Calculated properties

[r2SCAN meta-GGA] MgSrBaP2 [Cmc2_1, #36]: powder d = 9.75 pm/V, largest d with pump and harmonic polarised alike = 14.0 pm/V, Miller ratio = 0.038 pm/V
[r2SCAN+rVV10] NH4I [P4/nmm]: mean phonon frequency (N) = 591 cm-1, mean phonon frequency (H) = 1686 cm-1, mean phonon frequency (I) = 60 cm-1